Calculated properties

The point defect B(Te) in rhombohedral Sb2Te3 (6c site, 3-fold coordinated by antimony, average site–Sb distance 3.00 Å) was studied in r²SCAN+rVV10 with HSE06 band edges (remark: a further charge may be stable; this method missed its lab check), where its most positive thermodynamically stable charge state equals 0.00 e.

Pd on Ti's site in rutile TiO2 (P42/mnm) (net spin 2 μB at charge +2 and 1 μB at charge +1) was studied in HISS (remark: the same atoms are lower as another defect; depends on the cell's size), where its configuration-coordinate difference ΔQ between the q = +2 and q = +1 equilibrium geometries equals 2.73 amu^½ Å and its maximum ionic displacement between the +2 and +1 charge states equals 0.21 angstrom.

Within HISS, interstitial O near the interface of SiO2 on the polar faces of Al0.25Ga0.75N (5.1 Å into the Al0.25Ga0.75N from interface 2, the N face, (000-1), of Al0.25Ga0.75N against SiO2, bonded to 2 Al + 2 Ga at charge +2, bonded to 3 Al at charge -2, Fermi level at the VBM of Al0.25Ga0.75N, against O2 molecules) (remark: one site in one model; not checked against measurements) is found to have a formation energy of the 0 charge state of 0.73 eV and a formation energy of the -1 charge state of 4.33 eV.

Within binary-encounter-Bethe (BEB) theory on G0W0 levels//ωB97X-D3(BJ), gaseous Al(NEtMe)2 (name: bis(ethylmethylamido)aluminium) (remark: not checked against measurements) is found to have an electron-impact total ionization cross section (TICS) at 50 eV of 25.6 Å², an electron-impact total ionization cross section (TICS) at 70 eV of 26.7 Å², an electron-impact total ionization cross section (TICS) at 100 eV of 25.6 Å², an electron-impact total ionization cross section (TICS) at 200 eV of 20.0 Å², an electron-impact total ionization cross section (TICS) at 500 eV of 11.6 Å² and an electron-impact total ionization cross section (TICS) at 1000 eV of 6.97 Å².